Simulation summary

Calculations on a HfS<sub>2</sub> monolayer on a polar CuGaP<sub>2</sub>Se<sub>6</sub> monolayer (√3×√3 on 1×1 coincidence cells with 30° rotation, polar layer strained, dipole flipped from away from HfS<sub>2</sub> to toward it) with rev-vdW-DF2 (remark: not checked against measurements; sensitive to the choice of valence shells) yield a ΔE per unit area of -0.67 meV/Å^2.